Relaxed structures from a DFT study of SiH2Cl2 adsorbed on Co/Si-terminated CoSi(100) precovered with 3.4 CH2CHCH2 per nm²

They can include metastable forms and reference structures, such as a clean host or a free molecule. Learned potentials proposed many of the starting structures, and made any amorphous part.

A slab (C12Co48H20Si48), relaxed in rev-vdW-DF2 with the first 48 atoms held:
128
Lattice="12.4992 0 0 -3.1248 9.3744 0 0 0 25" pbc="T T F"
Co 0 2.219 6
Co 6.25 2.219 6
Co 3.125 5.344 6
Co 9.374 5.344 6
Co 0 8.469 6
Co 6.25 8.469 6
Si 0.983 0 6.055
Si 7.232 0 6.055
Si 4.107 3.125 6.055
Si 10.357 3.125 6.055
Si 0.983 6.25 6.055
Si 7.232 6.25 6.055
Si 4.687 0.58 6.874
Si 10.937 0.58 6.874
Co 2.468 1.562 6.929
Co 8.718 1.562 6.929
Si 1.562 3.704 6.874
Si 7.812 3.704 6.874
Co -0.657 4.687 6.929
Co 5.593 4.687 6.929
Si -1.562 6.829 6.874
Si 4.687 6.829 6.874
Co 2.468 7.812 6.929
Co 8.718 7.812 6.929
Co 4.687 2.468 8.21
Co 10.937 2.468 8.21
Co 1.562 5.593 8.21
Co 7.812 5.593 8.21
Co -1.562 8.718 8.21
Co 4.687 8.718 8.21
Si 0.58 1.562 8.264
Si 6.829 1.562 8.264
Si 3.704 4.687 8.264
Si 9.954 4.687 8.264
Si 0.58 7.812 8.264
Si 6.829 7.812 8.264
Co 5.344 0 9.139
Co 11.594 0 9.139
Si 3.125 0.983 9.084
Si 9.374 0.983 9.084
Co 2.219 3.125 9.139
Co 8.469 3.125 9.139
Si 0 4.107 9.084
Si 6.25 4.107 9.084
Co -0.906 6.25 9.139
Co 5.344 6.25 9.139
Si 3.125 7.232 9.084
Si 9.374 7.232 9.084
Co 0.019 2.214 10.417
Co 6.259 2.228 10.41
Co 3.146 5.364 10.419
Co 9.39 5.361 10.411
Co 0.021 8.493 10.424
Co 6.274 8.471 10.407
Si 0.987 0.011 10.498
Si 4.101 3.126 10.496
Si 10.357 3.11 10.486
Si 0.99 6.263 10.483
Si 7.23 6.25 10.5
Si 4.106 9.354 10.484
Si 10.954 0.542 11.342
Si 4.709 0.558 11.321
Co 8.73 1.501 11.305
Si 1.574 3.697 11.31
Si 7.822 3.689 11.269
Co -0.661 4.662 11.279
Si -1.552 6.814 11.298
Si 4.724 6.789 11.326
Co 2.46 1.55 11.4
Co 5.603 4.648 11.374
Co 2.483 7.787 11.382
Co 8.716 7.802 11.355
Co 4.699 2.45 12.567
Co 10.963 2.436 12.576
Co 1.602 5.609 12.558
Co 7.862 5.574 12.581
Co -1.508 8.703 12.583
Co 4.728 8.68 12.558
Si 6.84 1.538 12.806
Si 0.619 7.81 12.846
Si 0.587 1.521 12.853
Si 3.726 4.664 12.854
Si 10 4.675 12.877
Si 6.849 7.797 12.865
Co 8.52 3.058 13.278
Si 0.052 4.077 13.406
Co -0.887 6.193 13.393
Co 2.176 3.111 13.504
Co 5.445 6.126 13.486
Si 9.494 7.147 13.476
Co 2.273 9.301 13.48
Si 3.257 0.904 13.604
Si 9.372 0.916 13.558
Si 6.401 3.927 13.57
Si 3.291 7.102 13.617
Co 8.52 9.239 13.578
C 2.658 0.991 15.44
C 1.944 2.304 15.441
C 6.046 6.527 15.438
C 1.989 8.487 15.419
C 5.793 0.339 15.455
C 11.884 0.607 15.502
C 9.385 0.659 15.466
H 11.814 1.694 15.516
C 2.656 3.503 15.483
C 6.167 4.015 15.485
C 5.399 5.295 15.489
H 7.135 6.519 15.517
C 2.702 7.175 15.454
C 7.557 9.292 15.531
H 6.865 0.352 15.633
H 3.732 3.449 15.624
H 2.018 0.128 15.657
H 0.905 2.34 15.749
H 2.017 6.349 15.684
H 0.925 8.461 15.659
H 8.545 0.05 15.811
H 5.28 1.241 15.778
H 2.167 4.408 15.84
H 4.354 5.266 15.787
H 5.54 7.421 15.796
H 0.268 0.155 15.945
H 5.629 3.163 15.915
H 7.552 8.272 15.902
H 9.407 1.602 16.036
H 7.148 4.108 15.978
H 3.481 0.995 16.167
H 3.536 7.173 16.173
